Computed values

| Formula | Case | Functional | Distance from C to Hf (the nearest Hf among the neighbors of C and of its starting site) [Å] | Stretching force constant between C and Hf (the nearest Hf among the neighbors of C and of its starting site) [eV/Å²] | Distance from C to O (the 5th nearest O among the neighbors of C and of its starting site) [Å] | Stretching force constant between C and O (the 5th nearest O among the neighbors of C and of its starting site) [eV/Å²] | Distance from C to O (the 6th nearest O among the neighbors of C and of its starting site) [Å] | Stretching force constant between C and O (the 6th nearest O among the neighbors of C and of its starting site) [eV/Å²] |
|---|---|---|---|---|---|---|---|---|
| monoclinic hafnium(IV) oxide | C-on-Hf substitution, neutral charge state, relaxed off-site C, interstitial-vacancy-like configuration | hybrid DFT (HSE06) | 2.56 | 8.4 | 3.10 | -1.0 | 3.25 | -1.0 |